DFT results

Within PBEsol, LaCuO (P4/nmm) (in the unit cell of LaAuO) (remark: without LO-TO splitting) is found to have a highest Γ-point phonon frequency of 446 cm-1.
HfZrPb (P4/nmm) (in the unit cell of HfZrSn) was studied in PBEsol (remark: without LO-TO splitting), where its highest Γ-point phonon frequency equals 191 cm-1.
TaTi₃Si₄ (Pm) was studied in SevenNet-l3i5 (machine-learned potential) (remark: without LO-TO splitting), where its highest Γ-point phonon frequency equals 446 cm-1.
Within r2SCAN, CaPtAu₂ (P4/mmm) (remark: without LO-TO splitting) is found to have a highest Γ-point phonon frequency of 242 cm-1.
Within PET-OMat-S (machine-learned potential), alpha′-CoFe (-3% equibiaxial strain in (111)) (remark: doubtful: this method may have relaxed the cell to another structure than the given one; without LO-TO splitting) is found to have a highest Γ-point phonon frequency of 276 cm-1.
Within rigid-ion Morse (force field), Ca₃Sc₄O₉ (R3) (remark: without LO-TO splitting) is found to have a highest Γ-point phonon frequency of 796 cm-1.
Within r2SCAN, CaMnS₂O₈ (C2/m) (in the unit cell of CaCoS₂O₈) (remark: without LO-TO splitting) is found to have a highest Γ-point phonon frequency of 1253 cm-1.
Hf₂Sn (I4/mmm) (in the unit cell of Ti₂Sn) was studied in MACE-MPA-0 (machine-learned potential) (remark: without LO-TO splitting), where its highest Γ-point phonon frequency equals 202 cm-1.
RbKPdBr₄ (Pmmm) was studied in PET-MAD-S 1.6 (machine-learned potential) (remark: without LO-TO splitting), where its highest Γ-point phonon frequency equals 245 cm-1.
Within SevenNet-0 (machine-learned potential), barium hexafluoroiridate(IV) (R3̄m) (remark: without LO-TO splitting) is found to have a highest Γ-point phonon frequency of 571 cm-1.
SrMg₂Ti₂O₇ (Imm2) was studied in MACE-MPA-0 (machine-learned potential) (remark: without LO-TO splitting), where its highest Γ-point phonon frequency equals 746 cm-1.
Within r2SCAN, TiCuAl₂ (P4mm) (remark: without LO-TO splitting) is found to have a highest Γ-point phonon frequency of 332 cm-1.
Within PET-MAD-S 1.6 (machine-learned potential), Y₂AuCu (Amm2) (remark: without LO-TO splitting) is found to have a highest Γ-point phonon frequency of 161 cm-1.
RhAl₃ (Pm3̄n) was studied in SevenNet-0 (machine-learned potential) (remark: without LO-TO splitting), where its highest Γ-point phonon frequency equals 523 cm-1.
CdLa₃O (Pm3̄m) was studied in PBEsol (remark: without LO-TO splitting), where its highest Γ-point phonon frequency equals 362 cm-1.
AlPS2TeSe (P1) was studied in r2SCAN (remark: without LO-TO splitting), where its highest Γ-point phonon frequency equals 507 cm-1.